Cu$_{2}$HgSiSSe$_{3}$ (space group Cm) | r²SCAN | calculated band-gap energy 0.37 eV
NiTaO4 (space group I41md), (110) surface, 4.6 Å film | HSE06 | conduction band minimum below the vacuum level 6.15 eV
NiAu$_{2}$CuSn$_{2}$ (space group Immm) | r²SCAN | formation enthalpy -0.08 eV atom⁻¹
Na2GeS3 (space group P21/c) | r²SCAN | unit-cell parameter a 6.878 angstrom | b-axis length 15.35 angstrom | cell parameter along the c axis 5.818 angstrom | conventional unit cell angle β 113.6 deg
Cs2AgAuBr5Cl (space group Fmm2) | MACE-MPA-0 (machine-learned potential) | volume 36.2 Å³ per atom
In$_{3}$Al$_{2}$PSb$_{4}$ (space group Cm) | PBEsol | volume 30.1 Å³ per atom
NiGe$_{2}$ (space group Fm$\bar{3}$m), neutral H at an interstitial site, periodic cell with 24 atoms | r²SCAN | average DOS within approximately ±0.4 eV of the Fermi level 0.352 states/eV per atom
MgCd$_{5}$SeTe$_{5}$ (space group Pm), substitutional Br impurity at the Se site, sublattice concentration 1/4 | HSE06 | calculated largest gap near E$_{F}$ 1.438 eV | calculated E$_{LUMO}$ − E$_{HOMO}$ 0.000 eV